Relaxed structures from a DFT study of the CsCl-type RhAl(110) / 7 atomic planes of N-terminated rock-salt TaN(111) / CsCl-type RhAl(110) junction

They can include metastable forms and reference structures, such as a clean host or a free molecule. Learned potentials proposed many of the starting structures, and made any amorphous part.

The stack (80 Al, 48 N, 80 Rh and 36 Ta atoms), relaxed in r2SCAN under constraints:
244
Lattice="6.044 0 0 0 16.6176 0 0 0 41" pbc="T T F"
Al 1.511 1.108 5.148
Al 4.533 1.108 5.148
Rh 0 3.185 5.148
Rh 3.022 3.185 5.148
Al 1.511 5.262 5.148
Al 4.533 5.262 5.148
Rh 0 7.339 5.148
Rh 3.022 7.339 5.148
Al 1.511 9.417 5.148
Al 4.533 9.417 5.148
Rh 0 11.494 5.148
Rh 3.022 11.494 5.148
Al 1.511 13.571 5.148
Al 4.533 13.571 5.148
Rh 0 15.648 5.148
Rh 3.022 15.648 5.148
Rh 0 1.108 7.251
Rh 3.022 1.108 7.251
Al 1.511 3.185 7.251
Al 4.533 3.185 7.251
Rh 0 5.262 7.251
Rh 3.022 5.262 7.251
Al 1.511 7.339 7.251
Al 4.533 7.339 7.251
Rh 0 9.417 7.251
Rh 3.022 9.417 7.251
Al 1.511 11.494 7.251
Al 4.533 11.494 7.251
Rh 0 13.571 7.251
Rh 3.022 13.571 7.251
Al 1.511 15.648 7.251
Al 4.533 15.648 7.251
Al 1.506 1.107 9.344
Al 4.532 1.107 9.333
Rh 3.018 3.188 9.346
Rh 6.042 3.187 9.347
Rh 0 7.338 9.345
Rh 3.023 7.336 9.349
Al 1.515 9.416 9.344
Al 4.534 9.416 9.333
Rh 0.003 11.497 9.346
Rh 3.024 11.496 9.347
Rh 3.022 15.647 9.345
Rh 6.043 15.644 9.349
Al 1.508 5.263 9.354
Al 4.533 5.263 9.355
Al 1.514 13.572 9.354
Al 4.533 13.572 9.355
Rh 3.025 1.113 11.4
Rh 6.025 1.097 11.406
Rh 3.02 5.26 11.429
Rh 6.038 5.269 11.43
Rh 3.041 9.406 11.406
Rh 6.041 9.422 11.4
Rh 0.001 13.568 11.428
Rh 3.028 13.578 11.43
Al 1.487 3.193 11.485
Al 4.536 3.19 11.49
Al 1.492 7.329 11.486
Al 4.552 7.332 11.508
Al 1.535 11.502 11.485
Al 4.53 11.498 11.49
Al 1.53 15.637 11.486
Al 4.513 15.641 11.508
Al 1.5 1.113 13.468
Rh 6.018 3.218 13.499
Rh 0.019 7.323 13.538
Al 1.523 9.422 13.469
Rh 3.048 11.527 13.499
Rh 3.004 15.632 13.538
Al 4.514 1.098 13.629
Rh 2.979 3.138 13.574
Rh 2.97 7.371 13.558
Al 4.552 9.408 13.628
Rh 0.044 11.448 13.575
Rh 0.051 15.68 13.558
Al 1.551 5.248 13.653
Al 4.472 5.266 13.66
Al 1.47 13.557 13.653
Al 4.594 13.575 13.661
Ta 2.404 2.583 16.037
Ta 2.326 7.866 16.01
Ta 0.615 10.892 16.038
Ta 0.692 16.175 16.009
N 0.751 1.528 16.496
N 2.266 9.836 16.497
N 0.764 6.978 16.731
N 2.255 15.287 16.73
N 3.806 1.543 16.849
N 3.803 6.986 16.83
N 5.256 9.851 16.849
N 5.259 15.297 16.831
N 2.297 4.3 16.896
N 0.72 12.609 16.897
N 5.327 4.19 16.955
N 3.735 12.499 16.954
Ta 5.367 2.369 17.692
Ta 3.696 10.679 17.69
Ta 0.772 5.319 17.766
Ta 2.246 13.629 17.766
Ta 5.236 13.617 17.85
Ta 3.826 5.306 17.85
Ta 5.331 7.948 18.028
Ta 3.729 16.258 18.028
N 2.248 0.584 19.162
N 5.271 0.674 19.162
N 5.337 5.895 19.183
N 0.768 8.893 19.164
N 3.789 8.981 19.161
N 3.725 14.204 19.183
N 0.693 3.289 19.306
N 3.877 3.337 19.284
N 2.283 5.939 19.259
N 2.323 11.596 19.306
N 5.185 11.644 19.284
N 0.734 14.248 19.258
Ta 0.716 7.063 20.242
Ta 3.869 7.104 20.221
Ta 2.301 15.372 20.241
Ta 5.192 15.415 20.221
Ta 0.862 1.473 20.285
Ta 2.158 9.782 20.283
Ta 3.682 1.633 20.391
Ta 5.377 9.942 20.391
Ta 2.283 4.121 20.58
Ta 0.733 12.431 20.581
Ta 5.317 4.126 20.686
Ta 3.744 12.434 20.685
N 3.794 5.33 21.628
N 5.374 7.923 21.612
N 2.299 7.956 21.586
N 5.267 13.639 21.629
N 3.687 16.234 21.612
N 0.718 16.265 21.586
N 5.273 2.204 21.697
N 0.826 5.322 21.669
N 3.787 10.512 21.696
N 2.192 13.63 21.668
N 2.187 2.178 21.788
N 0.829 10.487 21.784
Ta 0.731 3.28 22.896
Ta 3.713 3.301 22.865
Ta 2.285 11.587 22.894
Ta 5.347 11.61 22.864
Ta 5.124 0.49 22.985
Ta 5.305 5.843 23.023
Ta 2.334 5.87 23.036
Ta 3.935 8.799 22.983
Ta 0.683 14.179 23.037
Ta 3.756 14.151 23.023
Ta 2.095 0.385 23.15
Ta 0.918 8.692 23.149
N 3.848 7.013 23.897
N 2.211 15.226 23.949
N 5.213 15.321 23.895
N 0.598 1.387 24.001
N 3.63 1.39 23.989
N 0.807 6.917 23.951
N 2.417 9.694 24
N 5.429 9.698 23.987
N 5.297 4.231 24.178
N 2.259 4.269 24.193
N 3.763 12.539 24.176
N 0.757 12.577 24.19
Al 0.19 1.09 25.906
Al 3.221 1.102 25.91
Al 2.824 9.399 25.906
Al 5.837 9.412 25.909
Al 2.9 5.2 26.011
Al 5.915 5.21 26.009
Rh 1.23 7.316 26.02
Rh 4.258 7.273 26.033
Al 0.113 13.505 26.011
Al 3.143 13.515 26.008
Rh 1.784 15.624 26.019
Rh 4.801 15.581 26.032
Rh 1.58 3.177 26.15
Rh 4.61 3.168 26.142
Rh 4.448 11.475 26.143
Rh 1.435 11.484 26.151
Rh 1.576 1.082 28.112
Rh 4.599 1.084 28.112
Al 0.027 3.166 28.123
Al 3.051 3.165 28.121
Al 2.913 7.332 28.086
Al 5.935 7.333 28.086
Rh 1.439 9.39 28.113
Rh 4.46 9.392 28.114
Al 2.987 11.474 28.123
Al 6.007 11.473 28.121
Al 0.101 15.642 28.085
Al 3.124 15.643 28.086
Rh 1.454 5.273 28.153
Rh 4.478 5.265 28.161
Rh 1.561 13.582 28.153
Rh 4.581 13.574 28.161
Al 0.027 1.094 30.209
Al 3.049 1.093 30.209
Rh 1.518 3.169 30.225
Rh 4.54 3.168 30.227
Al 2.996 5.256 30.225
Al 6.02 5.256 30.226
Rh 1.472 7.338 30.227
Rh 4.494 7.337 30.226
Al 2.988 9.402 30.209
Al 6.009 9.402 30.209
Rh 1.496 11.478 30.225
Rh 4.519 11.477 30.227
Al 0.019 13.565 30.225
Al 3.039 13.565 30.225
Rh 1.543 15.647 30.226
Rh 4.565 15.646 30.225
Rh 1.507 1.099 32.32
Rh 4.529 1.099 32.32
Al 3.018 3.176 32.32
Al 6.04 3.176 32.32
Rh 1.507 5.254 32.32
Rh 4.529 5.254 32.32
Al 3.018 7.331 32.32
Al 6.04 7.331 32.32
Rh 1.507 9.408 32.32
Rh 4.529 9.408 32.32
Al 3.018 11.485 32.32
Al 6.04 11.485 32.32
Rh 1.507 13.562 32.32
Rh 4.529 13.562 32.32
Al 3.018 15.64 32.32
Al 6.04 15.64 32.32
Al 3.018 1.099 34.423
Al 6.04 1.099 34.423
Rh 1.507 3.176 34.423
Rh 4.529 3.176 34.423
Al 3.018 5.254 34.423
Al 6.04 5.254 34.423
Rh 1.507 7.331 34.423
Rh 4.529 7.331 34.423
Al 3.018 9.408 34.423
Al 6.04 9.408 34.423
Rh 1.507 11.485 34.423
Rh 4.529 11.485 34.423
Al 3.018 13.562 34.423
Al 6.04 13.562 34.423
Rh 1.507 15.64 34.423
Rh 4.529 15.64 34.423

One of the parted halves (40 Al, 48 N, 40 Rh and 36 Ta atoms), relaxed in r2SCAN with the first 32 atoms held:
164
Lattice="6.044 0 0 0 16.6176 0 0 0 41" pbc="T T F"
Rh 1.511 1.793 33.525
Rh 4.533 1.793 33.525
Al 0 3.87 33.525
Al 3.022 3.87 33.525
Rh 1.511 5.948 33.525
Rh 4.533 5.948 33.525
Al 0 8.025 33.525
Al 3.022 8.025 33.525
Rh 1.511 10.102 33.525
Rh 4.533 10.102 33.525
Al 0 12.179 33.525
Al 3.022 12.179 33.525
Rh 1.511 14.256 33.525
Rh 4.533 14.256 33.525
Al 0 16.334 33.525
Al 3.022 16.334 33.525
Al 0 1.793 35.628
Al 3.022 1.793 35.628
Rh 1.511 3.87 35.628
Rh 4.533 3.87 35.628
Al 0 5.948 35.628
Al 3.022 5.948 35.628
Rh 1.511 8.025 35.628
Rh 4.533 8.025 35.628
Al 0 10.102 35.628
Al 3.022 10.102 35.628
Rh 1.511 12.179 35.628
Rh 4.533 12.179 35.628
Al 0 14.256 35.628
Al 3.022 14.256 35.628
Rh 1.511 16.334 35.628
Rh 4.533 16.334 35.628
Ta 2.291 2.54 16.235
Ta 2.226 8.091 16.17
Ta 0.699 10.849 16.234
Ta 0.762 16.4 16.171
N 3.792 7.122 16.649
N 0.686 1.63 16.75
N 2.238 4.421 16.702
N 0.719 7.076 16.68
N 2.304 9.939 16.75
N 0.752 12.729 16.702
N 2.272 15.386 16.677
N 5.243 15.429 16.653
N 3.759 1.578 16.885
N 5.274 9.887 16.884
N 5.215 4.244 16.962
N 3.816 12.553 16.961
Ta 0.68 5.372 17.732
Ta 3.722 5.444 17.656
Ta 2.309 13.683 17.73
Ta 5.311 13.75 17.659
Ta 5.226 2.532 17.986
Ta 5.332 8.005 17.994
Ta 3.807 10.841 17.985
Ta 3.701 16.314 17.994
N 5.2 6.002 19.083
N 3.833 14.31 19.083
N 2.294 0.59 19.206
N 5.25 0.701 19.22
N 0.724 3.381 19.209
N 2.254 5.926 19.179
N 0.696 8.898 19.205
N 3.784 9.01 19.22
N 2.266 11.689 19.21
N 0.737 14.235 19.179
N 3.774 3.317 19.283
N 5.26 11.628 19.281
Ta 0.694 7.04 20.177
Ta 2.295 15.35 20.178
Ta 3.823 7.174 20.254
Ta 5.211 15.482 20.254
Ta 0.897 1.455 20.437
Ta 2.093 9.764 20.436
Ta 2.247 4.073 20.466
Ta 5.243 4.322 20.487
Ta 0.743 12.381 20.467
Ta 3.79 12.63 20.487
Ta 3.694 1.553 20.574
Ta 5.34 9.863 20.572
N 5.349 2.564 21.518
N 2.197 7.883 21.521
N 3.685 10.873 21.518
N 0.792 16.192 21.521
N 0.733 5.236 21.639
N 3.726 5.381 21.562
N 5.287 7.893 21.556
N 2.257 13.546 21.639
N 5.307 13.689 21.563
N 3.747 16.2 21.558
N 2.301 2.519 21.867
N 0.689 10.828 21.866
Ta 2.251 0.58 22.791
Ta 0.737 8.89 22.791
Ta 0.665 3.022 23.014
Ta 2.177 6.022 23.02
Ta 5.23 5.982 23.026
Ta 2.325 11.329 23.014
Ta 0.811 14.329 23.019
Ta 3.802 14.293 23.026
N 0.686 7.03 23.825
N 2.302 15.339 23.826
N 5.227 4.236 23.91
N 3.804 12.546 23.91
N 0.664 1.367 24.027
N 2.111 4.308 24.01
N 3.736 6.92 23.981
N 2.325 9.675 24.026
N 0.877 12.616 24.011
N 5.297 15.231 23.978
N 3.689 1.481 24.257
N 5.341 9.789 24.253
Ta 3.68 3.4 24.733
Ta 5.351 11.709 24.73
Ta 5.186 0.358 24.808
Ta 3.847 8.665 24.81
Al 3.047 5.955 27.118
Al 5.992 5.952 27.129
Al 3.077 14.263 27.131
Al 6.019 14.265 27.119
Al 3.029 1.73 27.194
Al 0.045 1.849 27.243
Rh 4.454 3.842 27.195
Rh 1.544 3.885 27.237
Al 6.037 10.038 27.194
Al 2.98 10.156 27.248
Rh 1.482 12.195 27.24
Rh 4.612 12.15 27.195
Rh 1.512 8.006 27.27
Rh 4.441 8.052 27.262
Rh 1.515 16.313 27.273
Rh 4.626 16.362 27.26
Al 0.006 3.882 29.264
Al 3.012 3.876 29.281
Rh 1.502 5.944 29.344
Al 2.989 8.023 29.31
Al 6.042 8.017 29.286
Al 0.012 12.185 29.282
Al 3.018 12.191 29.266
Rh 1.521 14.253 29.344
Al 0.035 16.332 29.31
Al 3.025 16.326 29.287
Rh 1.525 1.8 29.363
Rh 4.542 1.8 29.375
Rh 4.527 5.942 29.35
Rh 1.497 10.109 29.363
Rh 4.526 10.109 29.376
Rh 4.54 14.252 29.35
Al 0.003 1.796 31.433
Al 3.029 1.796 31.436
Rh 1.511 3.871 31.427
Rh 4.534 3.875 31.431
Al 3.017 5.945 31.423
Al 6.043 5.946 31.42
Rh 1.505 8.026 31.431
Rh 4.529 8.021 31.431
Al 3.02 10.105 31.434
Al 6.038 10.105 31.437
Rh 1.512 12.18 31.427
Rh 4.533 12.184 31.431
Al 0.006 14.255 31.423
Al 3.024 14.254 31.421
Rh 1.518 16.334 31.431
Rh 4.538 16.33 31.431

One of the parted halves (40 Al, 48 N, 40 Rh and 36 Ta atoms), relaxed in r2SCAN with the first 32 atoms held:
164
Lattice="6.044 0 0 0 16.6176 0 0 0 41" pbc="T T F"
Rh 1.511 1.793 33.525
Rh 4.533 1.793 33.525
Al 0 3.87 33.525
Al 3.022 3.87 33.525
Rh 1.511 5.948 33.525
Rh 4.533 5.948 33.525
Al 0 8.025 33.525
Al 3.022 8.025 33.525
Rh 1.511 10.102 33.525
Rh 4.533 10.102 33.525
Al 0 12.179 33.525
Al 3.022 12.179 33.525
Rh 1.511 14.256 33.525
Rh 4.533 14.256 33.525
Al 0 16.334 33.525
Al 3.022 16.334 33.525
Al 0 1.793 35.628
Al 3.022 1.793 35.628
Rh 1.511 3.87 35.628
Rh 4.533 3.87 35.628
Al 0 5.948 35.628
Al 3.022 5.948 35.628
Rh 1.511 8.025 35.628
Rh 4.533 8.025 35.628
Al 0 10.102 35.628
Al 3.022 10.102 35.628
Rh 1.511 12.179 35.628
Rh 4.533 12.179 35.628
Al 0 14.256 35.628
Al 3.022 14.256 35.628
Rh 1.511 16.334 35.628
Rh 4.533 16.334 35.628
N 2.251 4.26 16.85
N 0.779 7.02 16.819
N 3.718 7.083 16.833
N 0.763 12.569 16.849
N 2.234 15.329 16.821
N 5.339 15.392 16.834
N 0.742 1.529 16.853
N 5.243 4.193 16.902
N 2.272 9.839 16.851
N 3.814 12.502 16.903
N 3.774 1.467 16.967
N 5.284 9.777 16.965
Ta 2.29 2.516 17.648
Ta 2.2 8.071 17.629
Ta 0.725 10.825 17.646
Ta 0.813 16.38 17.631
Ta 0.697 5.305 17.715
Ta 3.745 5.373 17.7
Ta 2.317 13.613 17.717
Ta 5.313 13.681 17.699
Ta 5.243 2.468 17.782
Ta 3.815 10.776 17.784
Ta 5.272 7.872 18.046
Ta 3.786 16.181 18.048
N 2.209 0.586 19.121
N 5.239 5.857 19.081
N 2.251 6.003 19.13
N 0.805 8.897 19.119
N 3.821 14.167 19.081
N 0.762 14.31 19.131
N 5.358 0.581 19.195
N 0.804 3.246 19.177
N 3.721 3.194 19.182
N 3.699 8.891 19.193
N 5.337 11.501 19.181
N 2.209 11.556 19.176
Ta 0.603 6.963 20.329
Ta 3.858 7.014 20.323
Ta 2.411 15.27 20.331
Ta 5.2 15.321 20.324
Ta 0.876 1.391 20.547
Ta 5.198 4.218 20.455
Ta 2.137 9.7 20.546
Ta 3.861 12.528 20.454
Ta 3.679 1.38 20.579
Ta 2.294 4.011 20.561
Ta 5.378 9.688 20.578
Ta 0.719 12.322 20.56
N 5.364 2.471 21.484
N 2.185 7.8 21.549
N 3.694 10.779 21.483
N 0.776 5.11 21.613
N 3.697 5.274 21.581
N 2.238 13.416 21.614
N 5.362 13.582 21.584
N 0.829 16.107 21.551
N 5.176 7.947 21.764
N 3.881 16.257 21.764
N 2.329 2.48 21.894
N 0.685 10.79 21.893
Ta 2.267 0.57 22.842
Ta 5.305 6.087 22.824
Ta 0.745 8.88 22.842
Ta 3.753 14.393 22.823
Ta 0.629 3.027 23.064
Ta 2.243 6.004 23.115
Ta 2.384 11.337 23.062
Ta 0.77 14.313 23.118
N 5.208 4.219 23.846
N 3.849 12.528 23.846
N 0.737 6.956 23.867
N 2.278 15.264 23.867
N 3.763 6.847 24.033
N 5.295 15.156 24.034
N 0.658 1.366 24.086
N 2.107 4.253 24.052
N 2.355 9.674 24.083
N 0.907 12.561 24.055
N 3.69 1.448 24.297
N 5.367 9.755 24.295
Ta 3.725 3.392 24.719
Ta 5.332 11.699 24.719
Ta 5.189 0.314 24.804
Ta 3.867 8.623 24.805
Al 5.98 5.949 27.11
Al 3.051 5.951 27.108
Al 3.088 14.26 27.111
Al 6.015 14.261 27.109
Al 3.04 1.726 27.193
Al 0.039 1.842 27.235
Rh 4.455 3.84 27.202
Rh 1.534 3.883 27.24
Al 6.026 10.033 27.192
Al 2.984 10.15 27.236
Rh 4.611 12.148 27.203
Rh 1.489 12.192 27.239
Rh 1.501 7.999 27.279
Rh 4.436 8.046 27.275
Rh 1.522 16.308 27.28
Rh 4.631 16.356 27.275
Al 0.004 3.88 29.265
Al 3.011 3.874 29.282
Rh 1.501 5.941 29.34
Al 2.986 8.02 29.315
Al 6.039 8.014 29.29
Al 0.011 12.183 29.282
Al 3.018 12.189 29.265
Rh 1.521 14.25 29.34
Al 0.037 16.33 29.315
Al 3.028 16.324 29.29
Rh 1.526 1.799 29.358
Rh 4.544 1.799 29.379
Rh 4.526 5.94 29.353
Rh 1.497 10.108 29.357
Rh 4.523 10.108 29.379
Rh 4.541 14.25 29.353
Al 0.004 1.796 31.433
Al 3.029 1.796 31.435
Rh 1.511 3.87 31.426
Rh 4.534 3.874 31.433
Al 3.016 5.944 31.421
Al 6.043 5.944 31.418
Rh 1.503 8.026 31.43
Rh 4.528 8.02 31.433
Al 3.019 10.105 31.433
Al 6.038 10.105 31.436
Rh 1.512 12.178 31.425
Rh 4.533 12.183 31.433
Al 0.006 14.253 31.421
Al 3.024 14.253 31.419
Rh 1.52 16.334 31.431
Rh 4.539 16.329 31.433

One of the parted halves (40 Al and 40 Rh atoms), relaxed in r2SCAN with the first 32 atoms held:
80
Lattice="6.044 0 0 0 16.6176 0 0 0 41" pbc="T T F"
Al 1.511 1.108 5.148
Al 4.533 1.108 5.148
Rh 0 3.185 5.148
Rh 3.022 3.185 5.148
Al 1.511 5.262 5.148
Al 4.533 5.262 5.148
Rh 0 7.339 5.148
Rh 3.022 7.339 5.148
Al 1.511 9.417 5.148
Al 4.533 9.417 5.148
Rh 0 11.494 5.148
Rh 3.022 11.494 5.148
Al 1.511 13.571 5.148
Al 4.533 13.571 5.148
Rh 0 15.648 5.148
Rh 3.022 15.648 5.148
Rh 0 1.108 7.251
Rh 3.022 1.108 7.251
Al 1.511 3.185 7.251
Al 4.533 3.185 7.251
Rh 0 5.262 7.251
Rh 3.022 5.262 7.251
Al 1.511 7.339 7.251
Al 4.533 7.339 7.251
Rh 0 9.417 7.251
Rh 3.022 9.417 7.251
Al 1.511 11.494 7.251
Al 4.533 11.494 7.251
Rh 0 13.571 7.251
Rh 3.022 13.571 7.251
Al 1.511 15.648 7.251
Al 4.533 15.648 7.251
Rh 3.021 3.181 9.343
Rh 6.043 3.182 9.343
Rh 0 7.336 9.343
Rh 3.022 7.336 9.343
Rh 0 11.491 9.344
Rh 3.022 11.49 9.343
Rh 0 15.644 9.344
Rh 3.022 15.646 9.343
Al 1.51 1.105 9.353
Al 4.533 1.105 9.353
Al 1.511 5.259 9.353
Al 4.532 5.259 9.353
Al 1.511 9.414 9.353
Al 4.533 9.414 9.353
Al 1.511 13.568 9.353
Al 4.533 13.568 9.353
Rh 0 1.102 11.414
Rh 3.021 1.102 11.413
Rh 0 5.256 11.414
Rh 3.022 5.257 11.414
Rh -0.001 9.411 11.414
Rh 3.022 9.41 11.413
Rh 0 13.565 11.413
Rh 3.022 13.565 11.414
Al 1.511 3.179 11.484
Al 4.533 3.179 11.484
Al 1.51 7.334 11.483
Al 4.533 7.333 11.483
Al 1.511 11.488 11.483
Al 4.533 11.488 11.484
Al 1.511 15.642 11.484
Al 4.533 15.642 11.484
Rh 0 3.177 13.473
Rh 3.022 3.178 13.473
Rh 0 7.332 13.473
Rh 3.022 7.332 13.472
Rh 0 11.486 13.472
Rh 3.022 11.487 13.473
Rh 0 15.642 13.473
Rh 3.022 15.64 13.473
Al 1.511 1.101 13.634
Al 4.532 1.1 13.634
Al 1.511 5.255 13.634
Al 4.533 5.255 13.634
Al 1.511 9.409 13.634
Al 4.532 9.409 13.634
Al 1.51 13.564 13.634
Al 4.533 13.564 13.634

One of the parted halves (40 Al, 48 N, 40 Rh and 36 Ta atoms), relaxed in r2SCAN with the first 32 atoms held:
164
Lattice="6.044 0 0 0 16.6176 0 0 0 41" pbc="T T F"
Al 1.511 1.108 5.148
Al 4.533 1.108 5.148
Rh 0 3.185 5.148
Rh 3.022 3.185 5.148
Al 1.511 5.262 5.148
Al 4.533 5.262 5.148
Rh 0 7.339 5.148
Rh 3.022 7.339 5.148
Al 1.511 9.417 5.148
Al 4.533 9.417 5.148
Rh 0 11.494 5.148
Rh 3.022 11.494 5.148
Al 1.511 13.571 5.148
Al 4.533 13.571 5.148
Rh 0 15.648 5.148
Rh 3.022 15.648 5.148
Rh 0 1.108 7.251
Rh 3.022 1.108 7.251
Al 1.511 3.185 7.251
Al 4.533 3.185 7.251
Rh 0 5.262 7.251
Rh 3.022 5.262 7.251
Al 1.511 7.339 7.251
Al 4.533 7.339 7.251
Rh 0 9.417 7.251
Rh 3.022 9.417 7.251
Al 1.511 11.494 7.251
Al 4.533 11.494 7.251
Rh 0 13.571 7.251
Rh 3.022 13.571 7.251
Al 1.511 15.648 7.251
Al 4.533 15.648 7.251
Al 1.506 1.106 9.343
Al 4.532 1.106 9.331
Rh 3.019 3.188 9.345
Rh 6.042 3.188 9.344
Rh 0 7.339 9.344
Rh 3.024 7.337 9.348
Al 1.516 9.417 9.345
Al 4.534 9.417 9.334
Rh 0.003 11.497 9.347
Rh 3.024 11.497 9.347
Rh 3.022 15.645 9.344
Rh 6.042 15.644 9.349
Al 1.508 5.265 9.353
Al 4.534 5.264 9.356
Al 1.514 13.571 9.355
Al 4.532 13.571 9.357
Rh 3.026 1.109 11.395
Rh 6.025 1.099 11.403
Rh 3.02 5.263 11.427
Rh 6.04 5.27 11.429
Rh 3.04 9.41 11.406
Rh 6.041 9.421 11.4
Rh 0.001 13.569 11.43
Rh 3.027 13.578 11.434
Al 1.486 3.194 11.479
Al 4.538 3.191 11.484
Al 1.494 7.331 11.487
Al 4.552 7.335 11.509
Al 1.534 11.502 11.489
Al 4.532 11.498 11.495
Al 1.53 15.637 11.487
Al 4.512 15.64 11.51
Al 1.502 1.115 13.459
Rh 6.021 3.22 13.495
Rh 0.02 7.323 13.536
Al 1.519 9.426 13.472
Rh 3.048 11.528 13.502
Rh 3 15.632 13.544
Al 4.513 1.099 13.629
Rh 2.978 3.139 13.553
Al 4.474 5.269 13.65
Rh 2.973 7.378 13.554
Al 4.554 9.412 13.635
Rh 0.049 11.447 13.576
Rh 0.049 15.683 13.552
Al 1.558 5.254 13.667
Al 1.466 13.557 13.665
Al 4.595 13.574 13.663
Ta 2.38 2.592 16.016
Ta 2.333 7.934 16.019
Ta 0.728 16.233 15.999
Ta 0.645 10.898 16.067
N 0.738 1.568 16.492
N 2.304 9.884 16.542
N 0.79 7.029 16.732
N 2.288 15.332 16.71
N 3.795 1.562 16.845
N 2.26 4.36 16.784
N 3.821 7.066 16.834
N 5.292 15.364 16.831
N 5.289 4.231 16.936
N 5.292 9.858 16.904
N 0.764 12.649 16.853
N 3.81 12.522 16.966
Ta 3.749 5.302 17.669
Ta 5.299 2.418 17.754
Ta 3.737 10.765 17.816
Ta 2.297 13.671 17.775
Ta 5.31 13.666 17.792
Ta 0.734 5.339 17.864
Ta 5.442 8.002 17.994
Ta 3.742 16.274 18.014
N 5.197 6.117 19.028
N 3.808 14.254 19.143
N 2.314 0.617 19.192
N 5.305 0.728 19.169
N 0.766 3.365 19.215
N 3.895 3.357 19.228
N 2.362 5.907 19.225
N 0.779 8.848 19.236
N 2.348 11.621 19.242
N 0.744 14.214 19.235
N 3.846 8.959 19.256
N 5.21 11.605 19.312
Ta 0.767 6.965 20.232
Ta 2.276 15.347 20.184
Ta 0.915 1.455 20.33
Ta 3.914 7.151 20.344
Ta 5.197 15.478 20.294
Ta 2.36 4.08 20.429
Ta 5.374 4.463 20.373
Ta 2.172 9.757 20.449
Ta 3.762 1.611 20.521
Ta 5.409 9.869 20.543
Ta 0.799 12.318 20.502
Ta 3.762 12.541 20.577
N 0.768 16.262 21.487
N 5.362 2.645 21.616
N 2.291 7.856 21.568
N 5.359 7.865 21.607
N 5.271 13.666 21.609
N 3.745 16.211 21.554
N 0.802 5.226 21.655
N 3.84 5.26 21.652
N 3.841 10.843 21.736
N 2.206 13.577 21.676
N 2.126 2.414 21.763
N 0.3 10.941 22.071
Ta 2.306 0.506 22.768
Ta 0.824 8.885 22.818
Ta 3.742 3.138 22.944
Ta 2.163 11.465 22.861
Ta 2.237 6.057 22.976
Ta 5.303 6.021 23.142
Ta 0.71 14.233 23.085
Ta 3.715 14.286 23.11
Ta 0.719 3.171 23.19
Ta 5.162 11.357 23.612
N 2.262 4.268 23.848
N 2.203 15.363 23.831
N 5.292 4.242 23.943
N 0.777 7 23.891
N 3.749 1.437 24.044
N 2.34 9.732 23.986
N 3.65 12.588 23.981
N 0.772 1.424 24.065
N 3.778 6.928 24.068
N 0.619 12.573 24.06
N 5.242 15.25 24.058
N 5.359 9.541 24.346
Ta 5.264 0.462 24.622
Ta 3.715 8.704 24.78
